monoclinic ZrO2 [P2_1/c], nearest-neighbor Vac_{O}–Ca_{Zr} pair, charge -1, spin 1/2, on the O site with 3 Zr at a mean 2.09 Å, about C1 symmetry, nucleus: O with 2 Zr at 1.99 to 2.03 Å and 1 Ca at 2.29 Å, 3.68 Å from the atom with the most spin / HSE06 / net p-electron spin within the atom's projector augmented-wave sphere 0.007 electrons
baddeleyite-type HfO2, nearest-neighbor F_{i}–S_{O} pair, charge 0, spin 1/2, on the O site with 3 Hf at a mean 2.08 Å, about C1 symmetry, nucleus: O with 3 Hf at 2.11 to 2.14 Å and 1 S at 2.24 Å, 2.24 Å from the atom with the most spin / HSE06 (remark: this charge is never the stable one) / net p-electron spin within the atom's projector augmented-wave sphere 0.218 electrons
α-Al2O3, nearest-neighbor Zr_{Al}–Ge_{Al} pair, charge -1, spin 1/2, about C3 symmetry, nucleus: O with 4 Al at 1.86 to 1.98 Å, 3.03 Å from the atom with the most spin, mean of 3 alike / HSE06 / net p-electron spin within the atom's projector augmented-wave sphere 0.009 electrons